According to DFT-HSE06, In2CS in I-42d has a calculated smallest valence-to-conduction band gap at the same k-point of 1.506 eV and a hole effective mass (harmonic mean over directions) of 0.257 m_e.

According to DFT-PBEsol, the Nb-Mo-Pt-Al compound NbMoPtAl5 in Pmm2 has a volume per atom of 15.2 Å^3/atom.